Computed values

With r²SCAN+rVV10, we obtain for the (001) surface plane of orthorhombic Pb3Sn2Se5 (space group Immm) (t_film = 10.7 Å) an E_vac − E_CBM of 4.8 eV.
With DFT (r2SCAN), we obtain for the (010) surface plane of monoclinic ScPdAu4 (space group C2/m) (t_film = 8.6 Å) a surface energy σ of 1.2 J m⁻².
Calculations on Sn substituting for Nb (site 1 of 2) in Ta3Nb2V2N7 (space group P3m1) (12.5% Sn) with r²SCAN+D3(BJ) (remark: doubtful) yield a M_tot per cell of 0.250 μ_B and a maximum site-projected spin moment of 0.034 μ_B.
Calculations on a neutral H interstitial (H_i) in trigonal Ni3Cu2Al (space group P-3) (relative to the pure elements, supercell of 36 atoms) with hybrid DFT (HSE06) (remark: doubtful: it includes the strain energy of another functional's geometry) yield a formation energy E_f of -0.7 eV.
With HSE12, we obtain for a sheet of InGeTe (space group R-3m) (2 layers) a calculated band gap E_g of 0.6 eV.
With MACE-MPA-0 (machine-learned potential), we obtain for the (010) surface of Pb5Sn2Se7 (space group C2/m) (13.4 Å film) a surface energy σ of 0.2 J m⁻².
With DFT (PBEsol), we obtain for Cl substituting for S in CsAcS2 (space group R-3m) (1 in 14) (remark: doubtful) a M_tot per cell of 0.130 μ_B and a maximum site-projected spin moment of 0.006 μ_B.
Calculations on rhombohedral CaBi2O4 (space group R-3m) with rev-vdW-DF2 yield an electron effective mass of 1.67 m_e.
With DFT (LDA), we obtain for a (001) film of BaCuSe2 (about 9 Å thick (on the ordered crystal's own axes), with S for the outermost Se) a N(E) within ~0.2 eV of E_F of 0.399 states/eV per atom.
Calculations on a film, in (110) orientation, of MnCo2Al (about 10 Å thick, with silicon in place of the outermost aluminum) with DFT (PBEsol) yield a mean nearest-neighbour distance of 2.382 Å, a z_max − z_min of the atomic positions of 8.041 Å and a distance from a substituent to the closest unsubstituted atom of the slab of 2.359 Å.
Calculations on the (10-10) surface plane of hexagonal La3Rh2NiSn3 (space group P-62m) (t_film = 19.4 Å) with hybrid DFT (HSE06) yield a calculated band gap E_g of 0.0 eV.
Calculations on trigonal Ti3CAsN (space group P-3m1) with BEEF-vdW yield a N(E) within ~0.4 eV of E_F of 0.400 states/eV per atom.